First-principles data

compound; symmetry; case; functional; remark; result
rhombohedral YZrS2; R-3m; at 9 GPa; GGA-PBE; -; "cell length a 3.717 Å; unit-cell parameter c 18.13 Å; calculated density 5.609 g cm⁻³; avg. NN distance rNN 2.607 Å; d_min(Y–first shell) 2.662 Å; longest Y–neighbour distance in the first coordination sphere 2.662 Å"
monoclinic Sn2GeSiO8; P2/m; -; GGA-PBEsol; -; "polycrystalline transverse sound velocity 4.305 km/s; ΘD (elastic) 654.9 K"
PbFeO2; P4/mmm; -; GGA-PBE; -; "calculated density 8.569 g cm⁻³; avg. NN distance rNN 2.140 Å; cell length a 3.902 Å; unit-cell parameter c 3.756 Å; mean distance between the lead site and the 8 closest atoms 2.708 Å"
trigonal Ti2MoCu3; P3m1; -; GGA-PBE; doubtful: it includes the strain energy of another functional's geometry; E_form 0.20 eV/atom
cubic PbZrO3; Pm-3m; -; GGA-PBEsol; without LO-TO splitting; highest Γ-point phonon frequency 556 cm-1
MoSiC2; P3m1; +2.4% biaxial strain in the (10-10) plane, other dimensions held; LDA; -; "DOS within ~0.2 eV of EF 0.423 states/eV per atom; strain energy 21.37 meV/atom; average in-plane stress (tensile positive) 12.74 GPa"
tetragonal BaMnPBi; I4/mmm; -3% uniaxial strain along [001]; GGA-PBE; not the ground state; mean transverse normal strain 0.721 %
half-Heusler ZrCoBi; -; -1.5% uniaxial strain along [110]; GGA-PBEsol; -; atomic volume 19.2 A^3/atom